Simulation summary

According to PBEsol, IrRhPt10 [I4/mmm] (-1.5% biaxial strain in the (001) plane) has a volume of 15 Å³/atom.